First-principles data

tetragonal Fe2CoPd3 in P4/mmm, (110) slab, t_film = 3.7 Å; vdW-DF-C09; WF 4.62 eV
monoclinic InSbTe3 in Cm; r²SCAN+D3(BJ); D(E) averaged from about 0.4 eV below to about 0.4 eV above EF 0.147 states/eV per atom
alpha-silicon nitride in P31c, substitutional zinc on the silicon site (site 1 of 2), sublattice concentration 1/12; r²SCAN; total spin magnetic moment of the cell 2 μ_B; largest on-site spin moment 0.399 μ_B
orthorhombic HfPdGa2 in Pnma, (100) slab, t_film = 9.8 Å; HSE12s+SOC (remark: doubtful: it includes the strain energy of another functional's geometry); surface energy γ 1.85 J m⁻²
MgCdZn4Te6 in P3m1, Ag substituting for Zn (site 4 of 4), 1 in 12; HSE; calculated largest energy gap near the Fermi level 1.752 eV; calculated ε(lowest unoccupied) − ε(highest occupied) 0.000 eV
monoclinic Zn2Ga2N2SO in Pm; HSE; calculated energy band gap 1.45 eV
Ta2NbCN2 in P3m1, Zr substituting for Nb, 1 in 4; r²SCAN; ΔE_sub 0.28 eV
hexagonal CoNiCu2 in P-6m2, (11-20) slab, t_film = 4.9 Å; r²SCAN; WF 4.39 eV